1. hcp-Ru STGB (11-21)[1-100] with Ag solute, 0.84 nm² per solute atom: DFT-PBEsol (remark: the same calculation in r2SCAN missed its lab check) solute binding energy at the most stable site relative to a substitutional site in bulk Ru, negative if bound -0.47 eV